optB88-vdW//rev-vdW-DF2 predicts that CH3CH2CH2CH3 adsorbed on Si-terminated Mo3Si(110) (remark: the same calculation in rev-vdW-DF2 missed its lab check on binding energies) has an adsorption Gibbs free energy ΔG_ads(T, p) at T = 200 °C and p = 10 Pa, harmonic approximation of 0.64 eV, an adsorption Gibbs free energy ΔG_ads(T, p) at T = 300 °C and p = 10 Pa, harmonic approximation of 0.87 eV and an adsorption Gibbs free energy ΔG_ads(T, p) at T = 400 °C and p = 10 Pa, harmonic approximation of 1.10 eV. r2SCAN predicts that Cl substituting for Ni at the coincidence interface of Si-terminated NiSi2(111) with Ti-terminated TiN(111) (substitution at the most compressed Ni site, coverage one solute per 0.88 nm², 7 and 12 surface cells matched, relative rotation 10.9°, TiN strained -2.8% and -2.8%) (remark: not checked against measurements; an idealized interface, with no sites tried inside the TiN; the solute relaxes over 1 Å off that site) has a solute binding energy relative to a substitutional site in bulk NiSi₂, negative if bound of -2.87 eV.